SevenNet-l3i5 (machine-learned potential) gives the As2 Cr2 I2 V1(001) surface [C2/m] (12.2-Å-thick slab) a surface energy of 0.13 J/m2.

DFT-PBEsol gives Ag6 In1 Li1 O4 [R-3m] an elastic constant C11 of 75.51 GPa, an elastic constant C12 of 76.86 GPa, an elastic constant C13 of 70.53 GPa, an elastic constant C33 of 65.78 GPa, an elastic constant C44 of 1.26 GPa and a highest zone-centre vibration of the computed cell of 627.2 cm⁻¹.

r2SCAN+D3(BJ) predicts that a sheet of Cd2AsPSe6 [R3] (4 layers) (remark: doubtful) has an ionization potential of 6.17 eV.

rev-vdW-DF2 gives a sheet of TlI [Cmcm] (4 layers) a mean distance to the nearest neighbour of 3.319 Å, a height between the outermost atoms of 23.00 Å and a mean spacing of the layers of 6.467 Å.